crystal & case & theory & remark & result \\
\hline
WSSe (S-W-Se upward) sliding atop WSSe (Se-W-S upward) from AbA BcB to AbA CaC stacking & εxx = εyy = -2%, atomic planes listed from the bottom, A/B/C for anions and a/b/c for cations & rev-vdW-DF2 & not checked against measurements; sensitive to the choice of valence shells & interlayer cohesive energy 22.73 meV Å⁻²; barrier to relative in-plane translation of the layers 15.60 meV per unit cell; barrier height per unit area along the sliding path 1.794 meV Å⁻²; τ_max for interlayer sliding 497 MPa \\
MoSSe (S-Mo-Se upward) sliding atop MoSSe (Se-Mo-S upward) from AbA BcB to AbA CaC stacking & εxx = εyy = -4%, atomic planes listed from the bottom, A/B/C for anions and a/b/c for cations & rev-vdW-DF2 & not checked against measurements; sensitive to the choice of valence shells & interlayer cohesive energy 23.20 meV Å⁻²; barrier to relative in-plane translation of the layers 15.15 meV per unit cell; barrier height per unit area along the sliding path 1.822 meV Å⁻²; τ_max for interlayer sliding 516 MPa \\
2L-GeI2 (antiparallel, AbC AcB → AbC BaC sliding) & site letters run upward through the stack, cations lowercase and anions uppercase & rev-vdW-DF2 & not checked against measurements; sensitive to the choice of valence shells & interlayer cohesive energy 13.64 meV Å⁻²; barrier to relative in-plane translation of the layers 16.97 meV per unit cell; barrier height per unit area along the sliding path 1.095 meV Å⁻²; τ_max for interlayer sliding 230 MPa \\
a 5-layer stack of MoSe2 in AbA BcB CaC BcB CaC stacking & sites lettered from the bottom, anions in capitals & rev-vdW-DF2 & not checked against measurements; sensitive to the choice of valence shells & interlayer binding energy Eb per interface 22.60 meV Å⁻² \\
bilayer of PtSSe (Se-Pt-S from the bottom) on H-MoTe2 sliding from AbA BaC to AbA CbA stacking & stacking listed bottom to top, anions in uppercase, layers strained to a common in-plane lattice constant & r²SCAN+rVV10 & not checked against measurements & areal interlayer binding energy with AbA BaC stacking order 20.09 meV Å⁻²; energy barrier for sliding out of AbA BaC stacking 27.47 meV per unit cell; interlayer sliding barrier per unit area starting from the AbA BaC configuration 2.488 meV Å⁻²; sliding barrier (out of AbA CbA stacking) 6.52 meV per unit cell; ideal interlayer shear strength for sliding from AbA BaC stacking 494 MPa \\
bilayer of MoSiGeN4 (N-Ge-N-Mo-N-Si-N from the bottom) on MoSiGeN4 (N-Si-N-Mo-N-Ge-N from the bottom) sliding from AbBcBbA BaAcAaB to AbBcBbA CbBaBbC stacking & site letters run upward through the stack, cations lowercase and anions uppercase & rev-vdW-DF2 & not checked against measurements; this method probably binds layers somewhat too strongly & interlayer binding energy (in AbBcBbA BaAcAaB stacking) 22.66 meV/Å²; sliding barrier (out of AbBcBbA BaAcAaB stacking) 31.82 meV per unit cell; sliding barrier per area (out of AbBcBbA BaAcAaB stacking) 4.208 meV/Å²; sliding barrier (out of AbBcBbA CbBaBbC stacking) 1.58 meV per unit cell \\
MoSe2/Ga2Se3 heterobilayer with polar α-In2Se3-type Ga2Se3 & 30°-twisted 2×2-on-√3×√3 heterostructure, misfit strain in the polar layer, its octahedral side in contact, its dipole directed away from MoSe2 & optB86b-vdW & not checked against measurements; sensitive to the choice of valence shells & interlayer cohesive energy 19.32 meV Å⁻²; distance from the top atomic plane of the lower layer to the bottom atomic plane of the upper layer 3.400 Å \\
bilayer of GaSe-type GaInS2 (S-Ga-In-S from the bottom) on SnSe2 sliding from AbC AccA to AbC BaaB stacking & stacking listed bottom to top, anions in uppercase, layers strained to a common in-plane lattice constant & DFT-LDA & not checked against measurements; the LDA lacks long-range dispersion & interlayer binding energy (in AbC AccA stacking) 9.77 meV/Å² \\
parallel bilayer of Bi2SeTe2 sliding from AbCaB CaBcA to AbCaB AbCaB stacking & site letters run upward through the stack, cations lowercase and anions uppercase & optB86b-vdW & not checked against measurements; sensitive to the choice of valence shells & interlayer binding energy (in AbCaB CaBcA stacking) 23.07 meV/Å²; sliding barrier (out of AbCaB CaBcA stacking) 47.02 meV per unit cell; sliding barrier per area (out of AbCaB CaBcA stacking) 2.958 meV/Å²; sliding barrier (out of AbCaB AbCaB stacking) 15.65 meV per unit cell; peak interlayer shear stress (out of AbCaB CaBcA stacking) 569 MPa \\
a bilayer of ZrSSe (Se-Zr-S from the bottom) on ZrSe2 sliding from AbC AcB to AbC BaC stacking & sites lettered from the bottom, anions in capitals, strained to a common lattice & DFT-LDA & not checked against measurements; rough, as the gap is nearly or fully closed; the LDA lacks long-range dispersion & interlayer binding energy per area in AbC AcB stacking 12.72 meV Å⁻² \\
5-layer stack of InSe in AbbA CaaC BccB CaaC AbbA stacking & site letters run upward through the stack, cations lowercase and anions uppercase & DFT-LDA & not checked against measurements; the LDA lacks long-range dispersion & interlayer binding energy Eb per interface 10.19 meV Å⁻² \\
1L MgCl2 sliding on 1L HfS2 in parallel orientation from AbC-AbC to AbC-BcA stacking & stacking listed bottom to top, anions in uppercase, layers strained to a common in-plane lattice constant & DFT-LDA & not checked against measurements; the LDA lacks long-range dispersion & interlayer binding energy (AbC AbC stacking) 8.38 meV Å⁻² \\
bilayer of PtSSe (Se-Pt-S from the bottom) on PtSSe (S-Pt-Se from the bottom) sliding from AbC AcB to AbC BaC stacking & site letters run upward through the stack, cations lowercase and anions uppercase & optB86b-vdW & not checked against measurements; sensitive to the choice of valence shells & interlayer cohesive energy 22.97 meV Å⁻²; barrier to relative in-plane translation of the layers 24.51 meV per unit cell; barrier height per unit area along the sliding path 2.154 meV Å⁻²; τ_max for interlayer sliding 526 MPa \\